Simulation summary

## the gas-phase reaction InH2(iPr) → InH + C3H8
PBE0-D3(BJ) results
remark: not checked against measurements
reaction enthalpy at 298 K: -34.3 kJ/mol
reaction entropy at 298 K and 1 bar: 119 J/(mol K)

## gas-phase oxidative addition RhCp + CH4 → RhH(CH3)Cp
PBE0-D3(BJ)//ωB97X-D3(BJ) results
remark: the same calculation in ωB97M-V missed its lab check on transition metals' reaction enthalpies
reaction enthalpy at 298 K: -53.0 kJ/mol

## gas-phase reaction NbBr5 + NH3 → NbBr4(NH2) + HBr
CCSD(T)//PBE0-D3(BJ) results
remark: not checked against measurements
reaction enthalpy at 298 K: 20.4 kJ/mol

## the gas-phase reaction Si(CH3)3(NHSi(CH3)3) + Si(NH2)4 → Si(CH3)3(NH2) + Si(CH3)3(NHSi(NH2)3), second reactant: a molecular model of an amino group; surface modeled: silicon nitride
ωB97M-V//ωB97X-D3(BJ) results
remark: not checked against measurements
reaction enthalpy at 298 K: 1.2 kJ/mol
Gibbs energy of reaction at 100 °C and 1 bar: -7.1 kJ/mol
Gibbs energy of reaction at 200 °C and 1 bar: -9.3 kJ/mol
Gibbs energy of reaction at 300 °C and 1 bar: -11.4 kJ/mol
Gibbs energy of reaction at 400 °C and 1 bar: -13.5 kJ/mol